{"compound": "MgHgZn2Te4", "space_group": "P3m1, No. 156", "system": "(0001) in-plane biaxial strain of -1%", "method": "HSE06", "a [angstrom]": 4.420, "c-axis lattice parameter [angstrom]": 14.81, "density [g/cm3]": 5.739, "mean NN distance [angstrom]": 2.698, "min. Te–1NN distance [angstrom]": 2.662, "d_max from Te to its first coordination shell [angstrom]": 2.811}